indium gallium oxide (amorphous, 1 In per 2 Ga), H atom (neighbours Ga at 1.58 Å (which has 3 O); nearest O at 2.69 and 2.75 Å) at an O vacancy holding one H (charge 0; as H on metal; the missing O was bonded to 2 Ga; nearest metals Ga at 1.6 Å, Ga at 1.9 Å, Ga at 2.6 Å, In at 3.2 Å and Ga at 3.5 Å)
functional: HSE06 on r²SCAN geometries
remark: not checked against measurements; a learned potential made the glass; it may ionize in a larger cell; this form is never the stable one in HSE06
isotropic part of the ¹H hyperfine tensor: 151 MHz
smallest-magnitude principal value of the ¹H hyperfine tensor: 147 MHz
intermediate-magnitude principal value of the ¹H hyperfine tensor: 149 MHz
largest-magnitude principal value of the ¹H hyperfine tensor: 157 MHz

chlorine-terminated m-HfO2(-111) with a Cl surface density of 9.2 nm⁻², reaction Hf(CH3)4* → Hf vacancy + Hf(CH3)4(g) at a top Hf atom (originally bonded to 4 O and 3 Cl), A = 1.31 nm² per surface cell
functional: rev-vdW-DF2//r²SCAN+rVV10
remark: not checked against measurements; includes the strain of a crowded layer; may include a rearrangement of the surface
ΔE_des of the etch product: 1.15 eV

amorphous GeO2, reaction Ge-O + H2 → Ge-H + H-O of one molecule with one Ge-O bond, at one 1.76 Å bond picked as typical, with the attacked Ge bonded to 4 O, and the leaving O to 2 Ge at an angle of 126° to the bond
functional: PBE0-D3(BJ) on r²SCAN+rVV10 geometries
remark: barely checked against measurements; a learned potential made the glass; probably about 0.2 eV too low, to judge by coupled cluster on molecules; reducing the cations instead may be far more favourable
barrier height ΔE‡ relative to the infinitely separated molecule and glass: 2.07 eV
activation energy E_a from the lowest-energy pre-reaction state at the bond: 2.17 eV

β-Si3N4(0001) with NH2 and NH coverages of 6.0 and 6.0 nm⁻², etch step (*N)2(*NH)SiCl + H2O(g) → (*N)2SiCl(OH)···*NH2 (H2O adding across the Si-N back bond (to *NH)), 1.50 nm² slab model
functional: rev-vdW-DF2//r²SCAN+rVV10
remark: r2SCAN+rVV10 missed its lab check on barriers
reaction barrier measured from the adsorbed initial state: 1.71 eV
relative TS energy (separated reactants = 0): 1.32 eV

P3 Sn4 [R-3m], geometry optimized at the r²SCAN level
functional: DFT-r2SCAN
(ρ₀λ)_a, constant mean free path: 17.1 ×10⁻¹⁶ Ω m²
ρ₀λ product along c (constant mean free path approximation): 31.7 ×10⁻¹⁶ Ω m²
resistivity-mean free path product ρλ in the constant-λ approximation (from the orientationally averaged conductivity): 20.2 ×10⁻¹⁶ Ω m²

bare ruthenium(0001), reaction Ru(tmm)(CO)3 → C7H5O3Ru* + H* (by C-H scission; Ru(tmm)(CO)3 = tricarbonyl(trimethylenemethane)ruthenium) at a full inhibitor layer of methanesulfonic acid (bound by MeSO3H → CH3SO3* + ½ H2; 5.7 per nm²), less one molecule per cell,, slab cell with a surface area of 1.57 nm²
functional: optB88-vdW//r²SCAN+rVV10
remark: not checked against measurements; the inhibitors move aside, over an unknown barrier
E_TS − E(separated reactants): 1.68 eV
energy barrier with respect to the adsorbed state: 2.47 eV
shift of the transition-state energy by the inhibitor, inhibited less uninhibited surface, each at its best site: 4.40 eV
reaction energy to the adsorbed products, relative to the separated reactants: 1.22 eV

anatase TiO2 [I4_1/amd], (N_O + Al_Ti) complex, most stable geometry for each charge state
functional: DFT-HSE06
remark: the pair may not be bound; not checked against measurements
relaxation volume (charge state -2, electron reservoir at the VBM): -0.6 Å^3
relaxation volume of the defect with charge -2, electron chemical potential at the CBM: -0.2 Å^3
dΔE_f/dε for (001) in-plane biaxial strain (positive in tension), q = -2, ε_F = 0 at the VBM: -126 meV/%
minimum ∂E_form/∂ε over orientations, uniaxial tension along [100] with lateral relaxation, charge state -2, Fermi level at E_v: -71 meV/%
upper limit over orientations of the formation energy vs. tensile strain slope, uniaxial stress along [100], charge -2, Fermi energy at the valence band edge: -29 meV/%

Al1 As1, Ta_Al
functional: DFT-HSE06
shortest Ta–As bond length, q = +2: 2.48 Å
Ta off-site displacement, q = +2: 0.09 Å
shortest Ta–As bond length, q = +1: 2.50 Å
Ta off-site displacement, q = +1: 0.07 Å
shortest Ta–As bond length, q = 0: 2.52 Å
Ta off-site displacement, q = 0: 0.02 Å

gaseous RuO(NH2NH)F3
functional: ωB97M-V//ωB97X-D3(BJ)
spin multiplicity M of the ground electronic state: 1

wurtzite Al0.67Sc0.33N with Zn on 4.17% of the cation sites and Ti on 4.17% of the cation sites, stress-free, one quasi-random Al28Sc16Ti2Zn2N48 cell
functional: DFT-r2SCAN
remark: the same calculation in r2SCAN+rVV10 missed its lab check
electromechanical coupling coefficient k_t²: 21.0 %

surface reaction WF4_ads → WF3_ads + F_ads on single-crystal W(110)
functional: harmonic transition-state theory on r²SCAN+rVV10//rev-vdW-DF2
remark: the same calculation in rev-vdW-DF2 missed its lab check on barriers
log10(k_1/s⁻¹), forward step, T = 200 °C: 5.1
log10(k_1/s⁻¹), forward step, T = 300 °C: 6.5
log10(k_1/s⁻¹), forward step, T = 400 °C: 7.4
log₁₀(k_−1/s⁻¹), reverse step, per site with θ = 1 for each reacting adsorbate, T = 300 °C: 4.0
log10 γ at 300 °C, γ = reaction probability per gas-surface collision: 0.0

amorphous In-Ga-Zn-O (In:Ga:Zn = 2:1:3), O atom (bonded to 1 In and 3 Zn; 3.36 Å from the defect) at an O vacancy (charge +2; the missing O was bonded to 1 In and 2 Zn; nearest metals Zn at 2.2 Å, Zn at 2.3 Å, In at 2.4 Å, Zn at 3.1 Å and In at 3.1 Å)
functional: DFT-r2SCAN
remark: such values missed their lab check; a learned potential made the glass
¹⁷O NMR quadrupolar coupling parameter C_Q: -1.87 MHz
EFG asymmetry parameter η: 0.35

bare copper(111), HfCl4 adsorbed on a full inhibitor layer of iodoethane (bound by EtI → C2H5* + I*; 2.7 per nm²), less one molecule per cell,, slab cell with a surface area of 1.48 nm²
functional: transition-state theory on r²SCAN+rVV10
remark: not checked against measurements; with estimated vibrations
Arrhenius activation energy of molecular desorption at 250 °C: 1.31 eV
log10 of the pre-exponential factor for molecular desorption in s⁻¹ at 250 °C: 16.8
common logarithm of k_des in s⁻¹ for the molecularly adsorbed species leaving intact at 150 °C: 1.2
common logarithm of k_des in s⁻¹ for the molecularly adsorbed species leaving intact at 250 °C: 4.2
common logarithm of k_des in s⁻¹ for the molecularly adsorbed species leaving intact at 350 °C: 6.3

pseudomorphic Mo/TiN(100) with a clean substrate surface
functional: RPBE
remark: the same calculation in r2SCAN+rVV10 missed its lab check on wetting
energy per atom to add ML 1, referenced to strain-free bulk metal (negative if wetting): 1.66 eV
formation energy per atom of monolayer 2 relative to the unstrained bulk metal: -0.15 eV
formation energy per atom of monolayer 3 relative to the unstrained bulk metal: 0.31 eV
change in surface free energy from the first ML at 0 K, with the metal chemical potential set to the bulk metal: 2.98 J/m²
−E_ads per atom for the first monolayer, relative to free atoms (positive = bound): 3.99 eV

neutral Mn atom interacting with a neutral Re atom in vacuum, state: lowest found, energy reference: free atoms
functional: scalar-relativistic MP2
remark: not checked against measurements
V(r = 0.3 Å): 10310.7 eV
V(r = 0.35 Å): 6849.1 eV

α-cristobalite SiO2(101) with single silanols (one OH per surface Si) at 4.9 per nm², reaction O-Sn(NMe2)3* + H → O-Sn(NMe2)2* + HNMe2 (ligand's removal by a hydrogen atom; following O-H* + Sn(NMe2)4 → O-Sn(NMe2)3* + HNMe2; the grafted Sn is bonded to one O of the surface), lateral cell area of 1.63 nm²
functional: r²SCAN+rVV10
remark: not checked against measurements
energy of reaction between isolated reactants and isolated products: -1.80 eV
E(separated products, best site found) − E(separated reactants): -1.98 eV
product-complex energy relative to the separated reactants (products adsorbed, not yet desorbed): -2.71 eV
energy of desorption of the gaseous product: 0.92 eV

polar orthorhombic (Pca21) ZrO2 with Ga on 12.5% of the cation sites and Ta on 12.5% of the cation sites, relaxed lattice parameters and positions (zero stress), one Zr24Ga4Ta4O64 SQS, no configurational averaging
functional: r²SCAN+rVV10
average volume per cation: 33.34 Å^3
⟨δ_polar⟩ of the anions from fluorite sites: 0.218 Å

metathesis reaction InCl3 + Zn(C2H5)2 → In(C2H5)Cl2 + Zn(C2H5)Cl in the gas phase
functional: PBE0-D3(BJ)//ωB97X-D3(BJ)
remark: not checked against measurements
heat of reaction ΔH at 298 K: -68.2 kJ mol⁻¹

amorphous Al2O3 surface bearing 7.2 OH groups per nm², inhibitor layer of benzotriazole (bound by benzotriazole + OH* → C6H4N3* + H2O), slab cell with a surface area of 1.11 nm²
functional: rev-vdW-DF2//r²SCAN+rVV10
remark: r2SCAN+rVV10 missed its lab check on layers' densities and losses; one patch of a glass that a learned potential made; the slab has a lower form
reaction energy per newly adsorbed molecule as the surface density rises from 0 to 0.9 molecules/nm²: -0.55 eV
reaction energy per newly adsorbed molecule as the surface density rises from 0.9 to 1.8 molecules/nm²: -0.50 eV
reaction energy per newly adsorbed molecule as the surface density rises from 1.8 to 2.7 molecules/nm²: -0.51 eV
reaction energy per newly adsorbed molecule as the surface density rises from 2.7 to 3.6 molecules/nm²: -0.17 eV
reaction energy per newly adsorbed molecule as the surface density rises from 3.6 to 4.5 molecules/nm²: 0.84 eV

otherwise H-covered Si(001)-2×1 with unrebonded SB steps, reaction Si3H8(g) → Si2H5* + SiH3* (dissociative adsorption) at two neighbouring atoms of a step's edge (bare Si and bare Si), 4.73 nm² cell
functional: transition-state theory on HSE06-D3(BJ)//r²SCAN+rVV10
remark: r2SCAN+rVV10 missed its lab check on barriers; a spin crossing wasn't calculated
log10 of the surface reaction rate constant in s⁻¹, starting from the adsorbed state, at 800 °C: 9.0
log10 of the surface reaction rate constant in s⁻¹, starting from the adsorbed state, at 1000 °C: 9.5

C1 Si1 [P6_3mc], C substituting for Si at the (0001) triple Shockley-type stacking fault, (5,3) in Zhdanov notation,, polytype 4H, Zhdanov numbers along the outward normal of the Si face, net charge 0
functional: r²SCAN (VASP)
relaxation volume Ω_rel in the bulk-like region distant from the fault: -9.7 Å^3

GaN (10-10) surface, NH2:Ga = 1:1 and H:N = 1:1 in the top layer, NH2 on Ga and H on N, reaction N-H* + N-GaMe2* → (N)2GaMe* + CH4 (later ligand exchange; following N-H* + GaMe3 → N-GaMe2* + CH4; the grafted Ga is bonded to one N and one NH2 of the surface), lateral cell area of 0.99 nm²
functional: HSE06-D3(BJ)//r²SCAN+rVV10
remark: r2SCAN+rVV10 missed its lab check on barriers; a lower path may exist
activation energy barrier (E_a): 1.84 eV

NiAl [Pm-3m], dissolved Mn, rich limits set by the pure elements or spontaneous vacancies, ignoring other compounds
functional: optB86b-vdW on r²SCAN geometries
remark: the same calculation in r2SCAN missed its lab check
equilibrium activation energy for diffusion by the Al vacancy mechanism, relative to its most stable site (Ni-rich limit): 2.90 eV
activation energy for Al-vacancy-mediated diffusion at equilibrium under Al-rich conditions, referenced to the most stable site: 4.72 eV

Zr [P6_3/mmc], slip by 1/3[-12-10] on the (10-10) plane, 2% in-plane biaxial compression
functional: LDA on r²SCAN geometries
remark: not checked against measurements
γ_usf with in-plane atomic positions held fixed and relaxation along the plane normal: 51.6 mJ/m²